First-principles data

compound	symmetry	system	functional	volume [Å³ per atom]
Ta₅Fe	P4/mmm, No. 123	biaxially strained by +2.4% in the (100) plane	PBEsol	17